DFT results

compound	symmetry	system	theory	remark	result
Al2Zn	P-3m1	-	PBEsol	-	density of states within about 0.2 eV of the Fermi level 0.345 states/eV per atom; mean Fermi velocity 12.85 10⁵ m/s
Co2O6SrZr	P4/mmm	at 12 GPa	WC	doubtful	density of states within about 0.2 eV of the Fermi level 0.336 states/eV per atom
ordered Sn0.5Ge0.5	P6_3/mmc	-	LDA	-	density of states within about 0.2 eV of the Fermi level 0.509 states/eV per atom; mean Fermi velocity 9.962 10⁵ m/s; energy relative to the P2/c structure 54.51 meV/atom
ordered Si2.5Ge0.5C2	R3m	-	r²SCAN+rVV10	doubtful	density of states within about 0.2 eV of the Fermi level 0.093 states/eV per atom